Simulation summary

DFT-r2SCAN predicts that cubic LiPtAs (space group P2₁3, cubic) has a density ρ of 8.27 g/cm3, an atomization energy per atom of 3.90 eV/atom and a D(E_F) of 0.28 per eV per atom.